First-principles data

monoclinic HfO2, C(O) center, threefold O site, charge +4, C relaxed off the site, like an interstitial beside a vacancy; PBEsol; interatomic distance from C to each of its 2 nearest O among the neighbours of C and of its original site 1.31 Å; longitudinal force constant between C and each of the 2 nearest O atoms neighboring it or its starting site 31.8 eV/Å²; d(C–O) for the 3rd closest O neighboring C or its starting site 2.39 Å; stretching constant k(C–O) for the 3rd nearest O among atoms neighboring C or its starting site -0.2 eV/Å²; d(C–Hf) for the nearest Hf atom among the neighbours of C and of its original site 2.46 Å; C–Hf bond-stretching force constant (closest Hf atom among the neighbours of C and of its original site) 3.3 eV/Å²
rutile SnO2 (P42/mnm), C on Sn's site, neutral, C relaxed off the site, like an interstitial beside a vacancy; PBEsol; interatomic distance between C and the 6th nearest of the oxygen atoms neighboring it or its starting position 3.04 Å; longitudinal spring constant between carbon and its 6th nearest oxygen atom among the neighbors of its relaxed and initial positions -0.4 eV/Å²
periclase (MgO), C(Mg) center, charge -2, 2 unpaired electrons, C relaxed off the site, like an interstitial beside a vacancy; r2SCAN; d(C–O) for the 4th–5th nearest O atoms among those neighbouring C or its original site 2.91 Å; longitudinal spring constant between carbon and its 4th through 5th nearest oxygen atoms among the neighbors of its relaxed and initial positions 1.4 eV/Å²; interatomic distance between C and the 6th nearest of the oxygen atoms neighboring it or its starting position 3.71 Å; longitudinal spring constant between carbon and its 6th nearest oxygen atom among the neighbors of its relaxed and initial positions 0.0 eV/Å²
α-Ga2O3 (R-3c), C(Ga) center, charge +1, C relaxed off the site; r2SCAN; interatomic distance from C to each of its 3 nearest O among the neighbours of C and of its original site 1.30 Å; longitudinal force constant between C and each of the 3 nearest O atoms neighboring it or its starting site 28.7 eV/Å²; d(C–O) for the 4th–6th nearest O atoms among those neighbouring C or its original site 2.87 Å; longitudinal spring constant between carbon and its 4th through 6th nearest oxygen atoms among the neighbors of its relaxed and initial positions -0.6 eV/Å²
alpha-Al2O3 (R-3c), C on O's site, charge +4, C relaxed off the site, like an interstitial beside a vacancy; HSE06; interatomic distance from C to each of its 2 nearest O among the neighbours of C and of its original site 1.32 Å; longitudinal force constant between C and each of the 2 nearest O atoms neighboring it or its starting site 31.9 eV/Å²; interatomic distance from C to each of its 4 nearest Al among the neighbours of C and of its original site 2.86 Å; longitudinal force constant between C and each of the 4 nearest Al atoms neighboring it or its starting site 0.7 eV/Å²